Simulation summary

* PdPt₄Zn (P1̄, #2): r²SCAN partial DOS of Pd 4d states at EF per eV and Pd atom 1.00, partial DOS of Pt 5d states at EF per eV and Pt atom 1.16, partial DOS of Zn 3d states at EF per eV and Zn atom 0.014
* RuCu₅Zn₆ (Immm, #71): r²SCAN partial DOS of Ru 4d states at EF per eV and Ru atom 0.97, partial DOS of Cu 3d states at EF per eV and Cu atom 0.083, partial DOS of Zn 3d states at EF per eV and Zn atom 0.012
* HfCuAu₄ (C2/m, #12): r²SCAN partial DOS of Hf 5d states at EF per eV and Hf atom 1.20, partial DOS of Cu 3d states at EF per eV and Cu atom 0.19, partial DOS of Au 5d states at EF per eV and Au atom 0.085
* Sr₈MgAg₂ (C2/m, #12): r²SCAN partial DOS of Sr 4d states at EF per eV and Sr atom 0.82, partial DOS of Ag 4d states at EF per eV and Ag atom 0.028
* Ba₂Sr₂Pt (C2/m, #12): r²SCAN+rVV10 partial DOS of Ba 5d states at EF per eV and Ba atom 0.64, partial DOS of Sr 4d states at EF per eV and Sr atom 0.48, partial DOS of Pt 5d states at EF per eV and Pt atom 0.044
* Cu₂TiIn (P6₃/mmc, #194): r²SCAN partial DOS of Cu 3d states at EF per eV and Cu atom 0.080, partial DOS of Ti 3d states at EF per eV and Ti atom 1.08, partial DOS of In 5s states at EF per eV and In atom 0.013, partial DOS of In 5p states at EF per eV and In atom 0.26
* MnTaTe2 (Cmce): r²SCAN+rVV10 partial DOS of Mn 3d states at EF per eV and Mn atom 0.31, partial DOS of Ta 5d states at EF per eV and Ta atom 0.59, partial DOS of Te 5s states at EF per eV and Te atom 0.005, partial DOS of Te 5p states at EF per eV and Te atom 0.13
* Zr₃Cu₈ (Pnma, #62): r²SCAN partial DOS of Zr 4d states at EF per eV and Zr atom 1.29, partial DOS of Cu 3d states at EF per eV and Cu atom 0.12
* MgAu4Zn2 (I4/mmm): r²SCAN partial DOS of Au 5d states at EF per eV and Au atom 0.064, partial DOS of Zn 3d states at EF per eV and Zn atom 0.006
* HfFe₃Zn₉ (C2/m, #12): r²SCAN partial DOS of Hf 5d states at EF per eV and Hf atom 0.74, partial DOS of Fe 3d states at EF per eV and Fe atom 0.81, partial DOS of Zn 3d states at EF per eV and Zn atom 0.010
* SrRh₄Sb₁₂ (Im3̄, #204): r²SCAN partial DOS of Sr 4d states at EF per eV and Sr atom 0.25, partial DOS of Rh 4d states at EF per eV and Rh atom 0.66, partial DOS of Sb 5s states at EF per eV and Sb atom 0.12, partial DOS of Sb 5p states at EF per eV and Sb atom 0.29
* Mg₁₄MnAl (Amm2, #38): r²SCAN partial DOS of Mn 3d states at EF per eV and Mn atom 0.67, partial DOS of Al 3p states at EF per eV and Al atom 0.42